Computed values

r2SCAN+D3(BJ)-ATM+SOC predicts that Ba<sub>Sr</sub> (9-fold site) in Cu2 O7 Sr3 (space group #139) (sublattice concentration 1/12) (remark: doubtful: it includes the strain energy of another functional's geometry) has a ΔE<sub>sub</sub> of 0.46 eV. DFT (PBEsol) gives Te<sub>S</sub> in Al2 S1 Se2 (space group #109) (sublattice concentration 1/6) a ΔE<sub>sub</sub> of 0.94 eV. DFT (PBEsol) gives In<sub>Zn</sub> in Mg5 O6 Zn1 (space group #164) (sublattice concentration 1/4) a ΔE<sub>sub</sub> of 2.18 eV. DFT (PBEsol) gives Ru substituting for Fe in MnFe2Si (space group Fm-3m) (1 in 16) a ΔE<sub>sub</sub> of 0.10 eV. OFR2 predicts that In<sub>Zn</sub> (8-fold site) in Ru9 Sb8 Zn7 (space group #225) (sublattice concentration 1/7) (remark: doubtful: it includes the strain energy of another functional's geometry) has a ΔE<sub>sub</sub> of 0.93 eV. hybrid DFT (HSE06) gives Mn substituting for Cu in IrCuAl6 (space group P4/mmm) (1 in 4) (remark: doubtful) a ΔE<sub>sub</sub> of -0.30 eV. DFT (r2SCAN) predicts that S substituting for Se (site 1 of 2) in Sc3SbSe2 (space group C2/c) (1 in 12) has a ΔE<sub>sub</sub> of -0.57 eV. DFT (PBEsol) predicts that W<sub>La</sub> in rhombohedral LaCuO<sub>3</sub> (sublattice concentration 1/8) (remark: doubtful) has a ΔE<sub>sub</sub> of 2.84 eV.